Calculated properties

r2SCAN+rVV10 gives BiZnZr (P4/nmm, #129) (spin polarization neglected) a formation energy from the elements of -0.12 eV/atom.
DFT-r2SCAN gives WGd6O12 (R-3, #148) a formation energy from the elements of -3.52 eV/atom. Experimentally, WGd6O12 (phase not stated) has a formation enthalpy of -6410.3 kJ/mol (298 K).
DFT-r2SCAN predicts that MgBa3Te4 (P2_1/m, #11) has a formation energy from the elements of -1.84 eV/atom.
r2SCAN+U+rVV10 gives ZnSbF6 (P-1) (no spin) a formation energy from the elements of -2.50 eV/atom.
r2SCAN+rVV10 gives Ru3MgSb3 (P1, #1) a formation energy from the elements of -0.19 eV/atom.
DFT-r2SCAN predicts that NbYF6 (P312, #149) has a formation energy from the elements of -3.70 eV/atom.
DFT-r2SCAN gives Zr2InSiN5 (C2/c, #15) a formation energy from the elements of -1.17 eV/atom.
DFT-r2SCAN gives CoRu7 (P-6m2) a formation energy from the elements of 0.08 eV/atom.